First-principles data

Compound  Space group  Method  Bulk modulus [GPa]
W4RuSn3Cu24S32  I-42m, #121  r2SCAN meta-GGA  84
Ti6Ga2C  P4/mmm  r2SCAN meta-GGA  136
CuPt4  I4/m, #87  r2SCAN meta-GGA  250
Ga2BeSiN4  I-4, #82  r2SCAN meta-GGA  216
SnZrHf2N  Cmcm, #63  r2SCAN meta-GGA  154
Mo3N2  Immm, #71  r2SCAN meta-GGA  341
Ga2SbSe  P4/mmm, #123  r2SCAN+rVV10  70
SnLa2O2S3  Pnma, #62  r2SCAN+rVV10  72
Mg3Al14O24  Cm  r2SCAN+rVV10  204
AgIn2AsS2  I-4m2  r2SCAN meta-GGA  58
PdP2  C2/c, #15  r2SCAN meta-GGA  121
GaHf4N2  P63/mmc, #194  r2SCAN meta-GGA  181
Ta6Fe7  R-3m  r2SCAN meta-GGA  194
Al3RhSc3Ge2  P-62m, #189  r2SCAN+rVV10  115
Ti3Pr2O8Cl2  Pbcn, #60  r2SCAN meta-GGA  91
Ba3FeRu2O9  P63/mmc  r2SCAN meta-GGA  131